Simulation summary

When CeCuSe2 in #14 is calculated with r²SCAN, the volumetric mass density is 6.57 g cm⁻³, the decomposition energy (negative if stable) is -26 meV per atom and the E_coh per atom is 4.71 eV atom⁻¹.
We ran r²SCAN on ordered Sn0.75Ge0.25 in #115 and found that its cell volume per atom is 32.1 Å^3/atom.
When Ni3Pd2 in #166 is calculated with PBEsol, the highest magnetic moment on any atom is 0.80 Bohr magnetons, the magnetic polarization J is 0.52 T, the magnitude of the spin polarisation P at the Fermi energy is 78 % and the magnetic energy difference ΔE = E_other − E_FM (lowest-energy other order) is 14 meV per magnetic atom.
We ran r2SCAN+U, by a search for non-collinear orders on Na2BaMn(PO4)2 in #164 and found that its net moment μ_net with unconstrained spin directions is 0.00 μB per formula unit.
When YInN2 in P-3m1 is calculated with r²SCAN, the net magnetic moment μ is 0.00 μB/atom.
When Cd2Sb2O7 in #74 is calculated with r²SCAN, the volumetric mass density is 7.03 g cm⁻³, the decomposition energy (negative if stable) is 12 meV per atom and the E_coh per atom is 3.97 eV atom⁻¹.
When LaVF7 in #2 is calculated with r2SCAN+U+rVV10, the ΔH_f is -3.66 eV atom⁻¹.
We ran r2SCAN+rVV10 on Bi2ZnZrO6 in P-3m1 and found that its ΔH_f is -1.91 eV atom⁻¹.
When Sr2MnOS3 in #1 is calculated with r²SCAN, the ΔH_f is -2.02 eV atom⁻¹.
When WFeSi in #216 is calculated with r²SCAN, the net magnetic moment μ is 0.00 μB/atom.
We ran r2SCAN+rVV10 on TeI2 in #141 and found that its volumetric mass density is 4.41 g cm⁻³, its decomposition energy (negative if stable) is 129 meV per atom and its E_coh per atom is 1.79 eV atom⁻¹.
When NaFe21O32 in #5 is calculated with r2SCAN+U, the cell volume per atom is 10.9 Å^3/atom.
When SrMn2PtTe6 in Pm is calculated with r²SCAN, the net magnetic moment μ is 0.00 μB/atom.
When BaVSe4 in #2 is calculated with r²SCAN (remark: the magnetic order is undecided), the net magnetic moment μ is 0.05 μB/atom.
We ran r2SCAN+rVV10 on Zn2OTe in #8 and found that its calculated minimum direct energy gap is 1.06 eV.
When MnGe in #123 is calculated with r²SCAN, the cell volume per atom is 15.3 Å^3/atom.
When KSrGeNbO6 in P4/nmm is calculated with r²SCAN, the volumetric mass density is 5.47 g cm⁻³, the decomposition energy (negative if stable) is 27 meV per atom and the E_coh per atom is 5.62 eV atom⁻¹.
We ran r²SCAN on Cd2Nb2O6F in Fd-3m and found that its cell volume per atom is 13.1 Å^3/atom.
When Ti3Cr3GeSiSb in #174 is calculated with r²SCAN, the highest magnetic moment on any atom is 2.48 Bohr magnetons, the magnetic polarization J is 0.45 T, the magnitude of the spin polarisation P at the Fermi energy is 13 % and the magnetic energy difference ΔE = E_other − E_FM (lowest-energy other order) is 116.8 meV per magnetic atom.
We ran r2SCAN+rVV10 on Zn2TiTe4 in Pnnm (no spin) and found that its calculated energy band gap is 0.00 eV.
When Sc2W in #140 is calculated with r²SCAN, the volumetric mass density is 7.04 g cm⁻³, the decomposition energy (negative if stable) is 289 meV per atom, the E_coh per atom is 5.05 eV atom⁻¹ and the Fermi-level density of states is 1.13 per eV per atom.
We ran r²SCAN on Cu2RhTiO6 in #1 and found that its volumetric mass density is 5.99 g cm⁻³, its decomposition energy (negative if stable) is 95 meV per atom and its E_coh per atom is 4.99 eV atom⁻¹.
We ran r²SCAN on In4C in #215 and found that its volumetric mass density is 6.90 g cm⁻³, its E_coh per atom is 2.83 eV atom⁻¹ and its Fermi-level density of states is 0.411 per eV per atom.
We ran r²SCAN on InRhVO6 in #2 and found that its volumetric mass density is 6.21 g cm⁻³, its decomposition energy (negative if stable) is 65 meV per atom, its E_coh per atom is 5.06 eV atom⁻¹ and its Fermi-level density of states is 0.13 per eV per atom.